Computed values

According to hybrid DFT (HSE06), monoclinic Br7Na2TeTl6 (space group #8) (middle pair) (remark: doubtful: it includes the strain energy of another functional's geometry) has an interaction energy of the pair (negative for attraction) of -1.097 eV.

According to HISS, monoclinic Pt4Sc7Zn2Zr (space group #12) (close pair) (remark: doubtful: it includes the strain energy of another functional's geometry) has an interaction energy of the pair (negative for attraction) of 0.007 eV.

At the optB88-vdW level, triclinic AlMnPS6Y3 (space group #1) (close pair) (remark: not the ground state; doubtful: it includes the strain energy of another functional's geometry) shows an interaction energy of the pair (negative for attraction) of 0.652 eV.

According to PET-OMAD-S (machine-learned potential), rhombohedral ordered Ir2RhCoAl3.5Ga0.5 (space group #166) (far pair) (remark: doubtful: the cell, or its vacuum, may be too small for this result) has an interaction energy of the pair (negative for attraction) of 0.005 eV.

According to SG4, orthorhombic AsGe5Nb6Sc4 (space group #38) (far pair) (remark: doubtful: it includes the strain energy of another functional's geometry) has an interaction energy of the pair (negative for attraction) of 0.008 eV.

According to DFT (PBEsol), La3MnRu5Sb6 (space group P2) (far pair) (remark: doubtful: the cell, or its vacuum, may be too small for this result) has an interaction energy of the pair (negative for attraction) of 0.120 eV.

At the DFT (PBEsol) level, triclinic ordered Ge4RuAs0.5P3.5 (space group #1) (far pair) (remark: doubtful: the reference from which the result counts may be unsound) shows an interaction energy of the pair (negative for attraction) of 0.031 eV.

According to N12, monoclinic Al2In2N7OSc4 (space group #8) (middle pair) (remark: doubtful: it includes the strain energy of another functional's geometry) has an interaction energy of the pair (negative for attraction) of 0.285 eV.

At the DFT (PBEsol) level, monoclinic Cd3Hg9Mg3P2Te13 (space group #8) (close pair) (remark: doubtful) shows an interaction energy of the pair (negative for attraction) of -0.167 eV.

At the DFT (PBEsol) level, monoclinic AgMg7Si4 (space group #8) (far pair) (remark: doubtful) shows an interaction energy of the pair (negative for attraction) of 0.036 eV.

At the mBEEF level, monoclinic BrC9Si10 (space group #8) (far pair) (remark: doubtful: it includes the strain energy of another functional's geometry) shows an interaction energy of the pair (negative for attraction) of -0.429 eV.

According to PET-OMAD-S (machine-learned potential), triclinic B7Nb6Pt (space group #1) (close pair) has an interaction energy of the pair (negative for attraction) of -0.203 eV.